DFT results

HSE run on ZnBe2Te3 (space group No. 9) finished: calculated smallest direct band-gap energy E_g,dir = 3.11 eV